Crystal; Space group; System; Functional; Remark; Surface energy σ [J/m^2]
SrCrNiP2; I-4m2, No. 119; (100) facet, 3.8 Å film; optB86b-vdW+SOC; doubtful: it includes the strain energy of another functional's geometry; 1.39